Computed values

HSE gives P at the Si position complexed with P at the Si position (PSi–PSi) in β-silicon nitride (charge +1, spin 1/2, about C1 symmetry, nucleus: P with 4 N at 1.58 to 1.67 Å, part of the defect, 3.11 Å from the atom with the most spin) (remark: this charge is never the stable one; the isotropic part lacks core polarization) a ³¹P HFC Axx (principal value of smallest magnitude) of 97.8 MHz, a ³¹P A-tensor principal component of second-largest magnitude of 99.9 MHz and a ³¹P A-tensor principal component of greatest magnitude of 147 MHz.
HSE predicts that a vacant P site (VP) in 3C-gallium(III) phosphide (charge +2, spin 1/2, about C3v symmetry, nucleus: P with 4 Ga at 2.35 to 2.37 Å, 5.77 Å from the atom with the most spin, mean of 6 alike) (remark: this charge is never the stable one; the isotropic part lacks core polarization) has a ³¹P HFC Axx (principal value of smallest magnitude) of 12.1 MHz, a ³¹P A-tensor principal component of second-largest magnitude of 12.5 MHz and a ³¹P A-tensor principal component of greatest magnitude of 15.7 MHz.
HSE predicts that the P self-interstitial (P(i)) in zinc-blende indium(III) phosphide in No. 216 (charge 0, spin 1/2, about Cs symmetry, nucleus: P with 1 P at 2.13 Å and 3 In at 2.45 to 2.94 Å, part of the defect and with the most spin) (remark: the isotropic part lacks core polarization) has a ³¹P HFC Axx (principal value of smallest magnitude) of -145 MHz, a ³¹P A-tensor principal component of second-largest magnitude of -151 MHz and a ³¹P A-tensor principal component of greatest magnitude of 425 MHz.
HSE predicts that P at the C position complexed with interstitial H (P(C)–H(i)) in 4H-silicon carbide (4H polytype, charge +1, spin 1/2, on the hexagonal site of C, about Cs symmetry, nucleus: P with 1 H at 1.72 Å and 4 Si at 2.15 to 2.18 Å, part of the defect, 1.72 Å from the atom with the most spin) (remark: this charge is never the stable one; the isotropic part lacks core polarization) has a ³¹P HFC Axx (principal value of smallest magnitude) of 102 MHz, a ³¹P A-tensor principal component of second-largest magnitude of 116 MHz and a ³¹P A-tensor principal component of greatest magnitude of 167 MHz.
HSE gives Ge at the Si position complexed with P at the Si position (GeSi–PSi) in α-quartz silicon dioxide (charge 0, spin 1/2, about C1 symmetry, nucleus: P with 4 O at 1.49 to 1.55 Å, part of the defect, 3.17 Å from the atom with the most spin) (remark: this charge is never the stable one; the isotropic part lacks core polarization) a ³¹P HFC Axx (principal value of smallest magnitude) of 2.25 MHz, a ³¹P A-tensor principal component of second-largest magnitude of 3.97 MHz and a ³¹P A-tensor principal component of greatest magnitude of 18.2 MHz.
HSE predicts that P at the O position (PO) in α-aluminum oxide in No. 167 (charge 0, spin 1/2, about C2 symmetry, nucleus: P with 4 Al at 2.12 to 2.24 Å, part of the defect and with the most spin) (remark: the isotropic part lacks core polarization) has a ³¹P HFC Axx (principal value of smallest magnitude) of -167 MHz, a ³¹P A-tensor principal component of second-largest magnitude of -169 MHz and a ³¹P A-tensor principal component of greatest magnitude of 640 MHz.
HSE predicts that P at the N position complexed with interstitial F (P(N)–F(i)) in wurtzite gallium(III) nitride in No. 186 (charge 0, spin 1/2, about Cs symmetry, nucleus: P with 1 F at 2.07 Å and 4 Ga at 2.25 to 2.35 Å, part of the defect and with the most spin) (remark: this charge is never the stable one; the isotropic part lacks core polarization) has a ³¹P HFC Axx (principal value of smallest magnitude) of 7.32 MHz, a ³¹P A-tensor principal component of second-largest magnitude of 15.8 MHz and a ³¹P A-tensor principal component of greatest magnitude of 523 MHz.
HSE predicts that P at the Si position (PSi) in Si2N2O (disilicon dinitride oxide) in No. 36 (charge 0, spin 1/2, about C1 symmetry, nucleus: P with 1 O at 1.69 Å and 3 N at 1.70 to 1.81 Å, part of the defect and with the most spin) (remark: this charge is never the stable one; the isotropic part lacks core polarization) has a ³¹P HFC Axx (principal value of smallest magnitude) of 3043 MHz, a ³¹P A-tensor principal component of second-largest magnitude of 3086 MHz and a ³¹P A-tensor principal component of greatest magnitude of 3437 MHz.
HSE gives P at the Al position (PAl) in wurtzite aluminum nitride in No. 186 (charge +1, spin 1/2, about Cs symmetry, nucleus: P with 4 N at 1.75 to 1.84 Å, part of the defect and with the most spin) (remark: this charge is never the stable one; the isotropic part lacks core polarization) a ³¹P HFC Axx (principal value of smallest magnitude) of 929 MHz, a ³¹P A-tensor principal component of second-largest magnitude of 930 MHz and a ³¹P A-tensor principal component of greatest magnitude of 1267 MHz.
HSE gives P on O's site in InGaZnO4 in P2/m (Ga and Zn ordered in rows, charge 0, spin 1/2, on the O site with 2 Ga and 2 Zn at a mean 2.03 Å, about Cs symmetry, nucleus: P with 2 Ga at 2.21 Å and 2 Zn at 2.22 to 2.42 Å, part of the defect and with the most spin) (remark: this charge is never the stable one; the isotropic part lacks core polarization) a ³¹P HFC Axx (principal value of smallest magnitude) of -29.1 MHz, a ³¹P A-tensor principal component of second-largest magnitude of -32.1 MHz and a ³¹P A-tensor principal component of greatest magnitude of 673 MHz.